Simulation summary

Crystal & Case & Theory & Remark & Result \\
\hline
the reaction Ti(N(CH3)2)3(Cp)* → Ti(CH3NCH2)(N(CH3)2)2(Cp)* + H* on Si-terminated C49-TiSi2(021) (axes a < c < b) & - & r²SCAN+rVV10//rev-vdW-DF2 & this method puts whole depositions too far uphill & energy of reaction with all species adsorbed separately -0.43 eV \\
amorphous CaMgSi2O6 & reaction Si-O + NH3 → Si-NH2 + H-O of one molecule with one Si-O bond, at one 1.65 Å bond picked for a low product, with the attacked Si bonded to 4 O, and the leaving O to 1 Si and 2 Mg at angles of 113° and 125° to the bond & r²SCAN on r²SCAN+rVV10 geometries & the same calculation in r2SCAN+rVV10 missed its lab check on reaction energies; a learned potential made the glass; other bonds change too; the search is unsure in glasses with a metal & reaction energy relative to the gas-phase molecule and the pristine glass (negative = exothermic) 0.18 eV \\
SiBr$_2$I* scission to SiBrI* + Br* on Si-terminated ZrSi$_2$ (021) (axis convention c < a < b) & - & RPBE//rev-vdW-DF2 & not checked against measurements & energy of reaction with all species adsorbed separately -0.95 eV \\
the reaction CH3CH2NH2* → CH2CH2NH2* + H* on Co/Si-terminated CoSi2(110) & - & r²SCAN+rVV10//rev-vdW-DF2 & not checked against measurements & energy of reaction with all species adsorbed separately -0.19 eV \\
SiH$_3$Cl(a) → SiH$_3$(a) + Cl(a) on Si-terminated NiSi$_2$(111) predosed to a coverage of 15.6 Ni atoms/nm² & 1.15 nm² of surface per periodic cell & rev-vdW-DF2 & not checked against measurements & energy of reaction with all species adsorbed separately -0.17 eV \\
surface reaction CHC_ads → CH_ads + C$_{ads}$ at the Al-terminated (100) surface of NiAl & - & r²SCAN+rVV10//rev-vdW-DF2 & not checked against measurements & energy of reaction with all species adsorbed separately -0.91 eV \\
bare GaSb(110) & etch step Cl2(g) → Cl (on 1 Ga) + Cl (on 1 Sb) (Cl2 breaking its Cl-Cl bond), 1.58 nm² cell & RPBE//r²SCAN+rVV10 & not checked against measurements & E$_{rxn}$ (product minus isolated reactants) -2.46 eV \\
SnF$_4$(001) & ligand transfer F* + BCl3 → Cl* + BFCl2, which hands Cl to a top Sn atom (originally bonded to 6 F; already with 2 Cl in place of as many F), simulation cell with a 1.65 nm² cross-section parallel to the surface & ωB97M-V//r²SCAN+rVV10 & not checked against measurements; a state may be metastable & overall reaction energy for the lowest-energy surface structure found, separated reactants to separated products -0.40 eV \\
reaction Zr(CH3CH(CH2)CH3)Br3* + H* → ZrBr3* + CH3CH(CH3)CH3* on Al-terminated D023-ZrAl3(110) & - & rev-vdW-DF2 & this method puts whole depositions too far uphill & energy of reaction with all species adsorbed separately 0.12 eV \\
*CF$_3$C(O)CO → *CC(CF$_3$)O + *O over Ir(100) & - & r²SCAN+rVV10//rev-vdW-DF2 & not checked against measurements & energy of reaction with all species adsorbed separately -0.03 eV \\
SiHCl$_3$* → SiHCl$_2$* + Cl* on the Si-terminated tetragonal MoSi$_2$(112) surface with 4.0 N(CH$_3$)$_2$/nm² preadsorbed & 1.24 nm² of surface per periodic cell & r²SCAN+rVV10//rev-vdW-DF2 & not checked against measurements & energy of reaction with all species adsorbed separately -0.51 eV \\
H-terminated Si(110) except at the reaction site & reaction SnCl4(g) → SnCl3* + Cl* (dissociative adsorption) at two top atoms that face each other across a trough (bare Si and bare Si), cell cross-section 1.25 nm² parallel to the surface & ωB97M-V//r²SCAN+rVV10 & not checked against measurements & energy change on going from the separated reactants to the product -3.56 eV \\
otherwise adsorbate-free InSb(110) surface & reaction Cl* + H* → HCl(g) (recombinative desorption) at two bonded surface atoms (In-Cl and Sb-H), cell cross-section 1.80 nm² parallel to the surface & HSE06-D3(BJ)//r²SCAN+rVV10 & not checked against measurements & energy of reaction to the separated products 1.03 eV; ΔE$_{rxn}$ (adsorbed products, before desorption) 0.53 eV; desorption energy of the gas-phase product 0.50 eV \\
amorphous Si3N4 with 4.3 NH2 and 4.3 NH per nm² & etch step (*N)2SiF2 + HF(g) + NH3(g) → (*N)SiF3 + *NH + NH3(g) (HF breaking the Si-N back bond, with NH3 as the proton's relay; once the site has reacted with 1 HF), at the Si that starts bonded to F at 1.59, F at 1.60, N at 1.71 and N at 1.73 Å, whose 1.71 Å bond breaks, 1.16 nm² cell & HSE06-D3(BJ)//r²SCAN+rVV10 & not checked against measurements; its edge-sharing tetrahedra may be unusually reactive; one patch of a glass that a learned potential made; one site of one small amorphous model; the surface is metastable, as it has a lower form & relative energy of the separated products (separated reactants = 0) -0.82 eV; E(adsorbed products) − E(separated reactants) -1.10 eV \\
otherwise adsorbate-free AlN(11-20) & reaction C2H5* + H* → C2H6(g) (recombinative desorption) at two bonded surface atoms (Al-C2H5 and N-H), calculated in a cell of 1.07 square nanometers & r²SCAN+rVV10 & not checked against measurements & ΔE$_{rxn}$ (to separated products) 0.70 eV \\
dissociation of adsorbed Ta(CH$_3$O)$_4$N to adsorbed Ta(CH$_3$O)$_3$N and CH$_3$O on N-terminated ε-TaN(10-11) & - & rev-vdW-DF2 & this method puts whole depositions too far uphill & energy of reaction with all species adsorbed separately -1.19 eV \\